Calculated properties

- Pb3SnSe4 (C2/m), (010) surface, 4.3 Å film: HISS+SOC calculated smallest direct gap 1.857 eV
- ZrV2SnSe8 (C2), sheet, 2 layers: PBEsol+DMFT largest lasting moment of a d shell in the paramagnet 1.089 μB, largest instantaneous moment of a d shell 2.021 μB, mass enhancement of the quasiparticles 1.876
- AgNbHf2 (P4/mmm, No. 123), (110) facet, film thickness 7.1 Å: r²SCAN (remark: doubtful) density of states within about 0.2 eV of the Fermi level 1.294 states/eV per atom
- Au4AgSn (C2/m): r2SCAN+SOC density of states within about 0.2 eV of the Fermi level 0.245 states/eV per atom
- WPtAu (P4/nmm), (001) surface, 12.3 Å film: PBEsol (remark: doubtful) work function 5.17 eV
- Nb5V (C2/m): r2SCAN+SOC density of states within about 0.2 eV of the Fermi level 1.493 states/eV per atom
- Ir2VTiSc (I-4m2, No. 119): MACE-MPA-0 (machine-learned potential) (remark: doubtful: it relaxed to a cell whose proportions differ from the given one's by over 8%) elastic constant C44 31.92 GPa, Poisson's ratio (Hill average) 0.388, longitudinal speed of sound in a polycrystal 4.417 km/s, transverse speed of sound in a polycrystal 1.887 km/s, elastic Debye temperature 242.9 K
- Si4Ge3Sn (Amm2), neutral Si-on-Sn antisite, 32-atom cell: r²SCAN mean outward shift of the defect site's first shell of neighbours -0.166 Å, largest shift of a host atom 0.178 Å
- Co2Rh2MoTa3 (Fmm2, No. 42): PET-OMat-S (machine-learned potential) energy of formation -0.23 eV per atom
- Zr4TeSe3 (Pmm2, No. 25): SevenNet-0 (machine-learned potential) (remark: doubtful: the cell and its end members may not have kept one structure) energy of mixing from ZrTe and ZrSe in the Pnma structure 26.73 meV/atom
- AlInSc6N8 (P-42m, No. 111), neutral Sc vacancy defect (site 2 of 3), 32-atom supercell, elemental reference states: PBEsol (remark: doubtful: the cell, or its vacuum, may be too small for this result) defect formation energy 9.27 eV
- InPd2Pu2 (P4/mbm, No. 127), (101) facet, film thickness 5.2 Å: PBEsol (remark: not the ground state) surface energy 1.26 J/m²
- ZrMoSeTe3 (P3m1), neutral Mo-on-Zr antisite, 24-atom cell: MGGAC density of states within about 0.4 eV of the Fermi level 0.377 states/eV per atom
- Al5W (P6322, No. 182), Cu replacing W, 1 out of 6: PBEsol density of states within about 0.4 eV of the Fermi level 0.290 states/eV per atom
- diphosphorus trisulfide (Pmn21, No. 31), 2D sheet, 1 monolayer: HSE06+D3 ionization potential 6.78 eV
- RuV11 (Immm, No. 71), (001) facet, film thickness 6.2 Å: PBEsol work function 4.89 eV